InMnO3 (P63/mmc), -0.8% biaxial strain in the (0001) plane; GGA-PBEsol (remark: not the ground state); magnetization M 0.7 μ_B/atom
vanadium(IV) oxide (Imma); AM05; magnetization M 0.3 μ_B/atom
HgMnTe₂ (Cm); HSE06; magnetization M 0.0 μ_B/atom
Fe₂RbS₃ (Cmcm); GGA-PBEsol; magnetization M 0.1 μ_B/atom
β-Mn2V2O7 (C2/m), -2.4% uniaxial strain along [010]; vdW-DF; magnetization M 0.9 μ_B/atom
Al₂Co₂CuRh (P4̄m2); GGA-PBE; magnetization M 0.6 μ_B/atom
Al₂FeO₆Ru (R3), biaxially strained by +1.5% in the (0001) plane; GGA-PBEsol (remark: doubtful); magnetization M 0.3 μ_B/atom
FeNd₂O₄ (I4/mmm); r²SCAN; magnetization M 1.4 μ_B/atom
BiGaMn₆ (P6̄m2); GGA-PBEsol; magnetization M 1.4 μ_B/atom
FeMnO₆P₂ (R3), (0001)-plane biaxial strain: -1.5%, cell clamped out of plane; GGA-PBE; magnetization M 0.1 μ_B/atom
ReSSe₃W (P3m1), under 2 GPa; GGA-PBEsol; magnetization M 0.0 μ_B/atom
FeNbO4 (Cmmm); GGA-PBE (remark: not the ground state); magnetization M 0.8 μ_B/atom